First-principles data

orthorhombic Ti₃Cu₄Ga₄ (Immm) | DFT (r2SCAN) | resistivity times mean free path along worst axis 70.9 ×10⁻¹⁶ Ω m²
orthorhombic Pd₈AuGe₂ (Immm) | DFT (r2SCAN) | resistivity times mean free path along worst axis 17.0 ×10⁻¹⁶ Ω m²
Li3PaPu2Se6 (C2/m) | DFT (r2SCAN) | resistivity times mean free path along worst axis 295 ×10⁻¹⁶ Ω m² | spin polarisation of current 100 %
tetragonal LaMgMnGe₂ (I-4m2) | DFT (r2SCAN) | resistivity times mean free path along worst axis 35.8 ×10⁻¹⁶ Ω m² | spin polarisation of current -7 %
monoclinic Co₂Ni₅Cu₂ (C2/m) | DFT (r2SCAN) | resistivity times mean free path along worst axis 9.85 ×10⁻¹⁶ Ω m² | spin polarisation of current 74 %
tetragonal Hf₃Co₂Au (P4/mmm) | DFT (r2SCAN) | resistivity times mean free path along worst axis 84.8 ×10⁻¹⁶ Ω m²
Y2MgRh4P3 (P-4m2) | DFT (r2SCAN) | resistivity times mean free path along worst axis 24.6 ×10⁻¹⁶ Ω m²
tetragonal Y₂Ni₄RuGa₃ (P-4m2) | DFT (r2SCAN) | resistivity times mean free path along worst axis 46.9 ×10⁻¹⁶ Ω m² | spin polarisation of current 2 %
rhombohedral La₄YSc₃Se₈ (R-3m) | DFT (r2SCAN) | resistivity times mean free path along worst axis 15.9 ×10⁻¹⁶ Ω m²
tetragonal LaAg₂Si₂ (P4/nmm) | DFT (r2SCAN) | resistivity times mean free path along worst axis 28.4 ×10⁻¹⁶ Ω m²
tetragonal Y₅Rh₄In (P4/mmm) | DFT (r2SCAN) | resistivity times mean free path along worst axis 19.7 ×10⁻¹⁶ Ω m²
ZnGa6Al (Amm2) | DFT (r2SCAN) | resistivity times mean free path along worst axis 10.5 ×10⁻¹⁶ Ω m²
hexagonal La₃RhIn₅ (P-62m) | DFT (r2SCAN) | resistivity times mean free path along worst axis 58.3 ×10⁻¹⁶ Ω m²
orthorhombic SrCa₂Au₄ (Immm) | DFT (r2SCAN) | resistivity times mean free path along worst axis 23.7 ×10⁻¹⁶ Ω m²
monoclinic Ba₂Sn₂Ge (C2/m) | DFT (r2SCAN) | resistivity times mean free path along worst axis 138 ×10⁻¹⁶ Ω m²
tetragonal Li₂Mg₃Ir₂Al (P-4m2) | DFT (r2SCAN) | resistivity times mean free path along worst axis 15.2 ×10⁻¹⁶ Ω m²
Zr3Fe8In (R3m) | DFT (r2SCAN) | resistivity times mean free path along worst axis 22.0 ×10⁻¹⁶ Ω m² | spin polarisation of current 49 %
orthorhombic La₃ScSb₂ (Immm) | r2SCAN+rVV10 | resistivity times mean free path along worst axis 46.6 ×10⁻¹⁶ Ω m² | spin polarisation of current 35 %
tetragonal Y₂Pt₄AgGa₃ (P-4m2) | DFT (r2SCAN) | resistivity times mean free path along worst axis 20.1 ×10⁻¹⁶ Ω m²
tetragonal La₅Pt₂Sn (I4/mcm) | DFT (r2SCAN) | resistivity times mean free path along worst axis 35.6 ×10⁻¹⁶ Ω m² | spin polarisation of current 7 %
tetragonal CaRhAs (I4/mmm) | DFT (r2SCAN) | resistivity times mean free path along worst axis 57.5 ×10⁻¹⁶ Ω m²
hexagonal CaPdGa (P-62m) | DFT (r2SCAN) | resistivity times mean free path along worst axis 13.7 ×10⁻¹⁶ Ω m²
tetragonal NiGaS₂ (P-4m2) | DFT (r2SCAN) | resistivity times mean free path along worst axis 207 ×10⁻¹⁶ Ω m² | spin polarisation of current -100 %
tetragonal CaAu₈ (I4/mmm) | DFT (r2SCAN) | resistivity times mean free path along worst axis 14.1 ×10⁻¹⁶ Ω m²
YSc2Zn9 (R-3m) | DFT (r2SCAN) | resistivity times mean free path along worst axis 14.7 ×10⁻¹⁶ Ω m²
rhombohedral Fe₃GaN (R-3m) | DFT (r2SCAN) | resistivity times mean free path along worst axis 171 ×10⁻¹⁶ Ω m²
hexagonal Y₃RhGa₃Sn₂ (P-62m) | DFT (r2SCAN) | resistivity times mean free path along worst axis 31.2 ×10⁻¹⁶ Ω m²
Y6SnSb5 (C2/m) | r2SCAN+rVV10 | resistivity times mean free path along worst axis 41.5 ×10⁻¹⁶ Ω m²
monoclinic Pd₈Cu₂Si (C2/m) | DFT (r2SCAN) | resistivity times mean free path along worst axis 22.8 ×10⁻¹⁶ Ω m²
SrCu2Sn (R-3m) | DFT (r2SCAN) | resistivity times mean free path along worst axis 38.7 ×10⁻¹⁶ Ω m²
monoclinic CrNi₃P₄ (Pm) | DFT (r2SCAN) | resistivity times mean free path along worst axis 36.4 ×10⁻¹⁶ Ω m²
ScMn5Pt6 (Cmmm) | DFT (r2SCAN) | resistivity times mean free path along worst axis 64.2 ×10⁻¹⁶ Ω m²